Simulation summary

Compound & Symmetry & Case & Theory & Remark & Result \\
\hline
Ge(110) surface with each topmost Ge atom bonded to one H atom & - & etch step (*Ge)(*GeH)2GeF + H2O(g) → (*GeH)2GeF(OH) + *GeH (H2O breaking the Ge-Ge back bond), 1.36 nm² cell & r2SCAN+rVV10 & not checked against measurements & ΔE$_{ads}$ prior to reaction (< 0 when bound) -0.32 eV; reaction energy from separated reactants to product 0.27 eV \\
cubic Y2O3 & Ia-3 & Ca on Y's site next to a vacancy of O, charge -1, on the Y site with 6 O at 2.28 Å, atom: Ca with 5 O at 2.33 to 2.37 Å, part of the defect & r2SCAN ΔSCF & such values missed their lab check, which had only other elements & Ca 2p XPS chemical shift vs. Ca on the Y site (q = -1) -0.47 eV; initial-state Ca 2p binding-energy shift with respect to the Ca_Y defect with charge -1 0.09 eV; final-state contribution to the Ca 2p core-level shift relative to Ca on the Y site in charge state -1 -0.56 eV \\
amorphous In-Ga oxide (In:Ga = 3:1) & - & hydroxyl's O at interstitial H (charge +1) & r2SCAN with half a core hole & such values missed their lab check; a learned potential made the glass; some sites aren't minima in HSE06; some sites include a lasting rearrangement of the glass & normalized first moment of the O K-edge absorption spectrum over 528–548 eV (1 eV broadening, calibrated to the measured ZnO peak, 17-site average for O bound to 3 In) 539.79 eV; center of gravity of the O K-edge absorption between 528 and 548 eV, averaged over the 3 sites with 1 In and 1 Ga nearest neighbors (1 eV broadening, calibrated against the experimental ZnO peak) 539.95 eV; ΔE$_{onset}$ at the O K absorption edge (same atom, with defect minus without), mean over 33 sites 2.05 eV; shift in the O K-edge onset energy relative to the same atom in the defect-free structure, lowest value among 33 sites 1.15 eV; O K-edge XANES onset shift vs. the same atom without the defect (max of 33 sites) 2.48 eV; O K-edge onset shift std. dev. (1σ, 33 sites) 0.33 eV \\
the reaction Rh(MeCp)(chd)* → Rh(MeCp)* + chd* on Rh(111) precovered with 1.3 (MeCp) per nm² & - & 1.57 nm² cell, chd: 1,3-cyclohexadiene & optB88-vdW//rev-vdW-DF2 & the same calculation in rev-vdW-DF2 missed its lab check on clean surfaces' barriers; the barrier may be too high, as the path starts above the reactants' lowest state; the saddle is mainly another motion than the bond's breaking; the clean surface's value is doubtful & coverage-induced shift of the transition-state energy from its clean-surface value, both relative to the gas phase 0.68 eV \\
the aqueous cleavage of the Zn-O bond of Zn(OH)(H2O)2-OIn(OH)2(H2O) (a cluster model of an oxide of In, Ga, Zn or Sn, such as IGZO or ITO) by H2O2 (keeping its O-O bond) & - & 3 further explicit waters, etchant at 1 mol/L, a path on which the metal first binds the new group & ωB97M-V/SMD//B3LYP-D4 & this method missed its lab check; the metal has fewer neighbors than in many solids, so may react far more easily than its film; the metal may hold too few waters; ωB97M-V's barriers on metals are below measured ones; forms with a further bridge, which can be much lower, were left out & electronic part (gas phase) of the Gibbs activation barrier at 25 °C -10.1 kJ mol⁻¹; continuum solvation contribution to the Gibbs energy of activation at 25 °C 45.8 kJ mol⁻¹; zero-point vibrational energy (ZPVE) contribution to the Gibbs energy of activation at 25 °C -2.2 kJ mol⁻¹; entropy term (-TΔS) of the free energy barrier at 25 °C 1.1 kJ mol⁻¹ \\
amorphous InGaZnO_x (In/Ga/Zn molar ratio 2/1/3) & - & O atom (neighbours Ga at 1.78 Å (which has 4 O), Zn at 1.88 Å (4 O), Zn at 1.97 Å (4 O)), defect-free, quenched sample 7 & LAK ΔSCF on r2SCAN geometries & not checked against measurements; a learned potential made the glass & O 1s core-level binding energy shift relative to the O average in the defect-free film -0.23 eV \\
a-GaZnO (Ga:Zn = 1:2) & - & Zn atom (bonded to 4 O at 1.88 to 2.40 Å), defect-free, quenched sample 4 & LAK on r2SCAN geometries & such values missed their lab check; a learned potential made the glass & ⁶⁷Zn quadrupolar coupling constant C_Q 48.2 MHz \\
gas-phase ion-pair formation e⁻ + Mn(OH)(hfac) → Mn(hfac)⁺ + OH⁻ + e⁻ & - & hfac: hexafluoroacetylacetonato & B2GP-PLYP-D3(BJ)//ωB97X-D3(BJ) & not checked against measurements & thermochemical reaction threshold ΔE(0 K) 9.65 eV \\
adsorbed HCl on Ru(0001) with preadsorbed O at 9.8 atoms/nm² & - & 1.02 nm² cell & rev-vdW-DF2 & this method missed its lab check on clean surfaces & adsorption energy, with more negative values meaning stronger binding -0.64 eV \\
the gas-phase protolysis RuOF4 + CH3OH → RuO(CH3O)F3 + HF & - & - & transition-state theory with Eckart tunneling on CCSD(T)//ωB97X-D3(BJ) & the same calculation in ωB97M-V missed its lab check on rates; overstated, as the saddle lies below the reactants; its basis overbinds saddles with such heavy atoms, so the barrier is probably too low & log₁₀ of the rate coefficient in cm³ molecule⁻¹ s⁻¹ at 100 °C in the high-pressure limit -12.1; log₁₀ of the rate coefficient in cm³ molecule⁻¹ s⁻¹ at 200 °C in the high-pressure limit -12.5; log₁₀ of the rate coefficient in cm³ molecule⁻¹ s⁻¹ at 300 °C in the high-pressure limit -12.7; log₁₀ of the rate coefficient in cm³ molecule⁻¹ s⁻¹ at 400 °C in the high-pressure limit -12.9 \\
the first transition state in the aqueous cleavage of the Si-N bond of SiF3-NHSiH3 (a cluster model of silicon nitride) by OH⁻ & - & 2 further explicit waters, etchant at 1 mol/L, associative path; at this point: Si-O forms and H transfer & B3LYP-D4/C-PCM & - & interatomic distance r(Si-N) for the bond to the departing group 1.659 Å; imaginary frequency magnitude 58 cm^-1; forming Si–O bond distance 2.934 Å; attack angle relative to the bond to the leaving group 80 deg \\
R3m γ-InSe with 6.25% Sn_In (Sn concentration 1.1×10²¹ cm⁻³) & - & bulk layered crystal, periodic array of neutral dopants, site beside 3 Se and 1 In (in its layer's upper half, along z), at the undoped r2SCAN+rVV10 lattice, site symmetry 3m, no spin-orbit coupling & HSE06 on r2SCAN+rVV10 geometries & not checked against measurements; another form is close in energy, and other methods may prefer it; its carriers are neither clearly free nor bound & shift of the valence band maximum on doping, referenced to the host atomic cores -0.057 eV; unfolded spectral weight of the valence band maximum 98 %; proportion of the VBM wavefunction residing on Sn 1.4 % \\
a-InGaO (In:Ga = 1:2) & - & O atom (bonded to 2 In and 2 Ga; 3.02 Å from the defect) at an O vacancy holding one H (charge +1; as H on metal; the missing O was bonded to 1 In and 2 Ga; nearest metals Ga at 1.7 Å, In at 2.0 Å, Ga at 2.6 Å, Ga at 3.3 Å and In at 3.4 Å) & r²SCAN & not checked against measurements; a learned potential made the glass; without the cell's charged background, about 0.2 eV higher per unit of positive charge; with the core hole its sign may differ & O 1s binding energy shift without final-state effects, relative to the O average in the defect-free film 0.01 eV; defect-induced initial-state shift in the O 1s binding energy of the same atom 0.18 eV \\
rutile SnO$_{2}$ & P4$_{2}$/mnm, tetragonal & Al incorporated on the Sn sublattice adjacent to Ta incorporated on the Sn sublattice, charge +1, spin 1/2, about Cs symmetry, nucleus: Sn with 6 O at 2.07 to 2.08 Å, 4.6 Å from the atom with the most spin & r2SCAN on HSE06 geometries & - & Voronoi spin population of the atom -0.001 electrons \\
Se-substituted N dangling bond (two Ga and one Al back-bond) near the interface of Si$_{3}$N$_{4}$ grown on the polar faces of Al$_{0.25}$Ga$_{0.75}$N & - & 1.1 Å into the Al0.25Ga0.75N from interface 2, the N face, (000-1), of Al0.25Ga0.75N against Si3N4 & HISS & one site in one model; shallow levels aren't counted; includes a wider rearrangement of the stack; the carrier is trapped on other atoms nearby & q(E$_{F}$ = E$_{VBM}$), Al$_{0.25}$Ga$_{0.75}$N 0.00 e; charge state with the lowest formation energy for E$_{F}$ at the CBM of Al$_{0.25}$Ga$_{0.75}$N -2 e \\
F-covered RuAl(110) (9.0 F/nm² on the terrace) & - & etch step *RuF3 + *F → RuF4(g) (the Ru is an adatom, and takes F from the terrace), 1.00 nm² cell & rev-vdW-DF2//r2SCAN+rVV10 & not checked against measurements; a structure isn't fully relaxed; includes a rearrangement of the surface; its electronic state is in doubt; other bonds change too; r2SCAN+rVV10's magnetism here may be an artefact; the saddle may be that of another motion & energy barrier from the start of the reaction path 1.81 eV \\